DFT results

- Mn₃InGaAs₄ (P3m1): r2SCAN+rVV10 calculated band-gap energy 0.0 eV
- VNiSi (P-62m): r2SCAN calculated band-gap energy 0.0 eV
- Tl₂CaO₂ (Cm), no spin: r2SCAN calculated band-gap energy 0.0 eV
- Co₂Si₃O₈ (I2₁2₁2₁): HSE06 calculated band-gap energy 4.0 eV
- PtVSbS₆ (P2₁/m): r2SCAN+rVV10 calculated band-gap energy 0.0 eV
- K₂InGaO₄ (I-4): r2SCAN calculated band-gap energy 2.8 eV
- BaB₃C₂N (C2): HSE06 calculated band-gap energy 0.7 eV
- Mg5Ni3O8 (I4/mmm): r2SCAN calculated band-gap energy 2.3 eV
- Sr₇Al₆ZrO₁₈ (R-3): HSE06 calculated band-gap energy 5.0 eV
- Mn₃PtSi₄ (R3): r2SCAN calculated band-gap energy 0.0 eV
- YIn₃N₄ (P3m1): r2SCAN calculated band-gap energy 0.6 eV
- Hf2V5Ni3 (P2/m): r2SCAN calculated band-gap energy 0.0 eV
- Bi₂Te₃ (Immm): HSE06 (remark: without spin-orbit coupling) calculated band-gap energy 0.2 eV; vs expt.: Bi2Te3 (phase not stated): band gap = 0.15 eV (approximate value)
- MgSc2ZrO6 (R3): HSE06 calculated band-gap energy 6.2 eV
- Mo₅O₁₄F₂ (Cm): HSE06 calculated band-gap energy 3.4 eV
- TiGeMoO₆ (Cmmm): r2SCAN+U calculated band-gap energy 1.2 eV
- AlHTe (P2₁2₁2₁): r2SCAN+rVV10 calculated band-gap energy 2.1 eV
- Bi₂Ni₂O₅ (P2): r2SCAN+U+rVV10 calculated band-gap energy 1.7 eV
- CuMgHgAlSe₄ (I-4): r2SCAN+rVV10 calculated band-gap energy 0.8 eV
- Ca₂MgZnAs₂Cl₂ (P3m1): HSE06 calculated band-gap energy 2.2 eV
- TaVO₄F₂ (P1): r2SCAN calculated band-gap energy 3.2 eV
- La8Fe4Ti4GeAsP2N12 (Pm): r2SCAN calculated band-gap energy 0.0 eV
- ZnTa2N4 (P63mc): r2SCAN calculated band-gap energy 1.6 eV
- Sn₂Si (C222₁): HSE06 calculated band-gap energy 1.3 eV